First-principles data

r²SCAN+U+rVV10 predicts that the thallium silver chromium chloride TlAgCrCl6 (C2) has an Ag spin moment magnitude (with SOC) of 0.35 μB and a Cr spin moment magnitude (with SOC) of 2.71 μB.